First-principles data

amorphous oxide with a metal composition of In:Ga:Zn = 3:1:2, O atom (bonded to 3 In and 1 Zn; 3.53 Å from the defect) at an O vacancy (charge +2; the missing O was bonded to 2 In, 1 Ga and 1 Zn; nearest metals In at 2.1 Å, In at 2.3 Å, Ga at 2.4 Å, Zn at 2.9 Å and Ga at 3.3 Å) by r2SCAN (remark: such values missed their lab check; a learned potential made the glass; includes a lasting rearrangement of the glass) -> C_Q (e²qQ/h) of ¹⁷O 2.53 MHz, asymmetry ηQ of the quadrupole coupling tensor 0.29